Computed values

crystal & case & method & remark & log10 of the relative uptake rate on Ru(0001) versus Si$_3$N$_4$ at 150 °C & log10 of the relative uptake rate on Ru(0001) versus Si$_3$N$_4$ at 250 °C & log10 of the relative uptake rate on Ru(0001) versus Si$_3$N$_4$ at 350 °C \\
\hline
bare Ru(0001) vs. amorphous Si$_3$N$_4$ (4.3 nm⁻² NH$_2$, 4.3 nm⁻² NH) & initial uptake of bis(ethylcyclopentadienyl)ruthenium after the inhibitor trimethylamine (100 Pa; a full layer wherever it stays), precursor at 10 Pa & transition-state theory on rev-vdW-DF2//r2SCAN+rVV10 (no better than guessing on published processes) & this method missed its lab check on sticking probabilities; first steps on ideal surfaces, not a film's selectivity; one patch of a glass that a learned potential made; the slab has a lower form; this approach missed its lab check on selectivity; uptake on Ru(0001) is rough; uptake on Si3N4 is rough & 14.1 & 11.4 & 9.5 \\